DFT results

BaRhAl9 (P6_3/mmc) by DFT (r2SCAN) -> bare plasma frequency ωpl 3.58 eV, RMS Fermi velocity 4.80 ×10⁵ m/s, product of electrical resistivity ρ and carrier mean free path λ 21.0 ×10⁻¹⁶ Ω m², minimum plasma frequency 3.58 eV, maximum Drude plasma frequency 3.60 eV, product of resistivity and electron mean free path along the most favourable axis 20.6 ×10⁻¹⁶ Ω m²
CrRe2O8 (C2/m) by hybrid DFT (HSE06) -> calculated band gap Eg 1.07 eV